{"formula": "α-GeTe", "sg": "R3m", "case": "Sb on Ge's site, with the pure elements as reservoirs", "xc": "rev-vdW-DF2 with HSE06 band edges", "remark": "not checked against measurements", "formation energy (EF = Eg/2) [eV]": 0.57, "stable charge state q at midgap EF [e]": 1}
{"formula": "cubic CaF2", "case": "tin replacing calcium, using elemental reference phases for the atomic chemical potentials", "xc": "rev-vdW-DF2 with HSE06 band edges", "remark": "not checked against measurements", "formation energy (EF = Eg/2) [eV]": 5.56, "stable charge state q at midgap EF [e]": 0.00}
{"formula": "MgO", "sg": "Fm-3m", "case": "interstitial Co, with the pure elements as reservoirs", "xc": "rev-vdW-DF2 with HSE06 band edges", "remark": "a lower state may be missing; not checked against measurements", "formation energy (EF = Eg/2) [eV]": 8.22, "stable charge state q at midgap EF [e]": 1}
{"formula": "β-MoSi2", "case": "iron at an interstitial site, using elemental reference phases for the atomic chemical potentials", "xc": "HSE", "remark": "an unsure finite-size correction; a lower state may be missing; a hybrid suits this metal reservoir poorly; not checked against measurements", "formation energy (EF = Eg/2) [eV]": 3.84, "stable charge state q at midgap EF [e]": -2, "formation energy at the VBM for charge state -1 [eV]": 4.16, "formation energy at the VBM for charge state -2 [eV]": 4.38}
{"formula": "anosovite-type Ta3N5", "case": "titanium at an interstitial site, using elemental reference phases for the atomic chemical potentials", "xc": "r2SCAN with HSE06 band edges", "remark": "a lower state may be missing; not checked against measurements", "formation energy (EF = Eg/2) [eV]": -3.66, "stable charge state q at midgap EF [e]": 4}
{"formula": "α-SnO", "sg": "P4/nmm", "case": "Fe on Sn's site, with the pure elements as reservoirs", "xc": "HSE", "remark": "an unsure finite-size correction; a hybrid suits this metal reservoir poorly; not checked against measurements", "formation energy (EF = Eg/2) [eV]": -0.34, "stable charge state q at midgap EF [e]": 0.00, "formation energy at the VBM for charge state 0 [eV]": -0.34}
{"formula": "anatase TiO2", "sg": "I41/amd", "case": "interstitial Cl, with the pure elements as reservoirs", "xc": "r2SCAN with HSE06 band edges", "remark": "a lower state may be missing; not checked against measurements", "formation energy (EF = Eg/2) [eV]": 3.55, "stable charge state q at midgap EF [e]": 1}
{"formula": "monoclinic HfO2", "sg": "P21/c", "case": "cadmium replacing hafnium, using elemental reference phases for the atomic chemical potentials", "xc": "r2SCAN with HSE06 band edges", "remark": "not checked against measurements", "formation energy (EF = Eg/2) [eV]": 8.02, "stable charge state q at midgap EF [e]": -2}
{"formula": "wurtzite InN", "sg": "P63mc", "case": "copper at an interstitial site, using elemental reference phases for the atomic chemical potentials", "xc": "r2SCAN with HSE06 band edges", "remark": "an unsure finite-size correction; a lower state may be missing; not checked against measurements", "formation energy (EF = Eg/2) [eV]": 1.31, "stable charge state q at midgap EF [e]": 1}
{"formula": "2H-WSe2", "sg": "P63/mmc", "case": "interstitial Co, with the pure elements as reservoirs", "xc": "HSE", "remark": "a lower state may be missing; a hybrid suits this metal reservoir poorly; not checked against measurements", "formation energy (EF = Eg/2) [eV]": 1.51, "stable charge state q at midgap EF [e]": 1, "formation energy at the VBM for charge state +1 [eV]": 0.76, "formation energy at the VBM for charge state 0 [eV]": 1.96}
{"formula": "zinc-blende Ge0.5Si0.5", "case": "tantalum replacing silicon, using elemental reference phases for the atomic chemical potentials", "xc": "HSE", "remark": "a hybrid suits this metal reservoir poorly; not checked against measurements", "formation energy (EF = Eg/2) [eV]": 3.74, "stable charge state q at midgap EF [e]": 0.00, "formation energy at the VBM for charge state +1 [eV]": 3.33, "formation energy at the VBM for charge state 0 [eV]": 3.74, "formation energy at the VBM for charge state -1 [eV]": 4.50}
{"formula": "1T-HfS2", "sg": "P-3m1", "case": "ruthenium replacing hafnium, using elemental reference phases for the atomic chemical potentials", "xc": "rev-vdW-DF2 with HSE06 band edges", "remark": "not checked against measurements", "formation energy (EF = Eg/2) [eV]": 4.73, "stable charge state q at midgap EF [e]": -1}
{"formula": "cubic TiSrO3", "case": "tantalum replacing titanium, using elemental reference phases for the atomic chemical potentials", "xc": "r2SCAN with HSE06 band edges", "remark": "not checked against measurements", "formation energy (EF = Eg/2) [eV]": -0.76, "stable charge state q at midgap EF [e]": 1}
{"formula": "zinc-blende CdS", "sg": "F-43m", "case": "Er on Cd's site, with the pure elements as reservoirs", "xc": "HSE", "remark": "the guest's 4f shell is frozen; not checked against measurements", "formation energy (EF = Eg/2) [eV]": -3.38, "stable charge state q at midgap EF [e]": 1, "formation energy at the VBM for charge state +1 [eV]": -4.43}
{"formula": "ordered InAs0.25P0.75", "sg": "P-43m", "case": "ruthenium at an interstitial site, ordered alloy, chemical potentials referenced to the elemental phases", "xc": "HSE", "remark": "a lower state may be missing; a hybrid suits this metal reservoir poorly; not checked against measurements", "formation energy (EF = Eg/2) [eV]": 2.44, "stable charge state q at midgap EF [e]": 1, "formation energy at the VBM for charge state +2 [eV]": 1.63, "formation energy at the VBM for charge state +1 [eV]": 1.87, "formation energy at the VBM for charge state 0 [eV]": 2.62}
{"formula": "w-AlN", "case": "indium replacing aluminum, using elemental reference phases for the atomic chemical potentials", "xc": "rev-vdW-DF2 with HSE06 band edges", "remark": "not checked against measurements", "formation energy (EF = Eg/2) [eV]": 3.85, "stable charge state q at midgap EF [e]": 0.00}
{"formula": "Al7BN8", "sg": "Cm", "case": "phosphorus at an interstitial site, ordered alloy, chemical potentials referenced to the elemental phases", "xc": "rev-vdW-DF2 with HSE06 band edges", "remark": "a lower state may be missing; not checked against measurements", "formation energy (EF = Eg/2) [eV]": 4.43, "stable charge state q at midgap EF [e]": 1}
{"formula": "GaInZnO4", "sg": "R3m", "case": "tungsten replacing indium, using elemental reference phases for the atomic chemical potentials", "xc": "r2SCAN with HSE06 band edges", "remark": "not checked against measurements", "formation energy (EF = Eg/2) [eV]": -2.00, "stable charge state q at midgap EF [e]": 3}
{"formula": "4H-SiC", "sg": "P63mc", "case": "K on C's site, on the 2b site with 4 Si neighbours at a mean 1.88 Å, with the pure elements as reservoirs", "xc": "r2SCAN with HSE06 band edges", "remark": "a lower state may be missing; not converged with the cell's size; not checked against measurements", "formation energy (EF = Eg/2) [eV]": 11.62, "stable charge state q at midgap EF [e]": 1}
{"formula": "2H-MoS2", "sg": "P63/mmc", "case": "interstitial Mn, with the pure elements as reservoirs", "xc": "rev-vdW-DF2 with HSE06 band edges", "remark": "a lower state may be missing; not checked against measurements", "formation energy (EF = Eg/2) [eV]": 1.43, "stable charge state q at midgap EF [e]": 2}
{"formula": "2H-MoSe2", "case": "tantalum at an interstitial site, using elemental reference phases for the atomic chemical potentials", "xc": "r2SCAN+rVV10 with HSE06 band edges", "remark": "a lower state may be missing; not checked against measurements", "formation energy (EF = Eg/2) [eV]": 4.08, "stable charge state q at midgap EF [e]": 2}
{"formula": "ferroelectric LiNbO3", "sg": "R3c", "case": "B on Li's site, with the pure elements as reservoirs", "xc": "r2SCAN with HSE06 band edges", "remark": "not checked against measurements", "formation energy (EF = Eg/2) [eV]": -0.50, "stable charge state q at midgap EF [e]": 2}
{"formula": "zinc-blende CdTe", "sg": "F-43m", "case": "Pt on Cd's site, with the pure elements as reservoirs", "xc": "r2SCAN+rVV10 with HSE06 band edges", "remark": "not checked against measurements", "formation energy (EF = Eg/2) [eV]": 2.30, "stable charge state q at midgap EF [e]": 0.00}
{"formula": "tetragonal ZrO2", "case": "ruthenium at an interstitial site, using elemental reference phases for the atomic chemical potentials", "xc": "r2SCAN with HSE06 band edges", "remark": "a lower state may be missing; not checked against measurements", "formation energy (EF = Eg/2) [eV]": 3.27, "stable charge state q at midgap EF [e]": 2}